Computed values

## D024 ZrPt3 in P63/mmc, (0001) surface, 11.5 Å film
SG4 results
density of states within about 0.2 eV of the Fermi level: 0.558 states/eV per atom

## ScSnTe in P4/nmm, (001)-oriented surface, 8.8 Å film
MGGAC results
density of states within about 0.2 eV of the Fermi level: 0.638 states/eV per atom

## MgAu2Bi in P4/mmm, (110)-oriented surface, 12.1 Å film
r²SCAN+D4 results
remark: doubtful
density of states within about 0.2 eV of the Fermi level: 0.306 states/eV per atom

## LaPtPdIn in R3m, (11-20) surface, 4.6 Å film
r2SCAN meta-GGA results
remark: doubtful
density of states within about 0.2 eV of the Fermi level: 0.399 states/eV per atom